According to r2SCAN+rVV10, an In atom (in C2H6In; bonded to 2 C, and to Si of the surface) of the adsorbed product of the step Si-H* + InMe3 → Si-InMe2* + CH4 on H/Si(100)-(2×1) (1 ML, one H per dimer atom) (θ = 0.85 nm⁻²) (remark: the product may have lower forms) has a length of the shortest indium–carbon bond of 2.16 Å, a maximum bond distance r_max(In–C) of 2.17 Å, an In–Si bond length to the surface of 2.59 Å and a perpendicular height above the outermost heavy atom of the adsorbate-free substrate of 2.4 Å.
According to r2SCAN+rVV10, an In atom (bonded to 3 C, and to 3 Ir of the surface) of intact adsorbed InMe3 on (2×2) phase of fcc-site O on Ir(111) at 1/4 ML coverage (θ = 0.98 nm⁻²) (remark: at best metastable, as a reacted form is lower) has a length of the shortest indium–carbon bond of 2.20 Å, a maximum bond distance r_max(In–C) of 2.21 Å, a min. In-Ir bond length (to surface) of 3.16 Å, a max. In-Ir bond length (adsorbate-substrate) of 3.17 Å and a perpendicular height above the outermost heavy atom of the adsorbate-free substrate of 1.6 Å.
According to r2SCAN+rVV10, an In atom (bonded to 3 C, and to N of the surface) of intact adsorbed InMe3 on amorphous Si3N4 with areal densities of 4.3 × 10¹⁴ NH2/cm² and 4.3 × 10¹⁴ NH/cm² (θ = 0.86 nm⁻²) (remark: one small patch, and a learned potential made the glass; the surface is metastable, as it has a lower form; at best metastable, as a reacted form is lower) has a length of the shortest indium–carbon bond of 2.19 Å, a maximum bond distance r_max(In–C) of 2.20 Å, an In–N bond length to the surface of 2.38 Å and a perpendicular height above the outermost heavy atom of the adsorbate-free substrate of 0.9 Å.
According to r2SCAN+rVV10, an In atom (in C2H6In; bonded to 2 C, and to 2 Si and 2 Ti of the surface) of reacted InMe3 (split into C2H6In (on Si and Ti) and CH3 (on Si)) on bare C54-phase TiSi2(001) (θ = 0.64 nm⁻²) (remark: the thin slab distorts; the surface is metastable, as it has a lower form; other products may be lower) has a length of the shortest indium–carbon bond of 2.16 Å, a maximum bond distance r_max(In–C) of 2.28 Å, a min. In-Si bond length (to surface) of 2.63 Å, a max. In-Si bond length (adsorbate-substrate) of 2.65 Å, a min. In-Ti bond length (to surface) of 2.97 Å and a max. In-Ti bond length (adsorbate-substrate) of 3.29 Å.
At the r2SCAN+rVV10 level, an In atom (bonded to 3 C, and to O of the surface) of intact adsorbed InMe3 on OH-terminated amorphous HfO2 (6.7 OH nm⁻²) (θ = 0.84 nm⁻²) (remark: one small patch, and a learned potential made the glass) shows a length of the shortest indium–carbon bond of 2.18 Å, a maximum bond distance r_max(In–C) of 2.22 Å, an In–O bond length to the surface of 2.35 Å and a perpendicular height above the outermost heavy atom of the adsorbate-free substrate of -0.2 Å.